DFT results

monoclinic Ba4Zn2Ga3 (C2/m) by r²SCAN -> formation energy -0.32 eV atom⁻¹
cubic Y4Ga6Al7 (Im-3m) by r²SCAN -> formation energy -0.49 eV atom⁻¹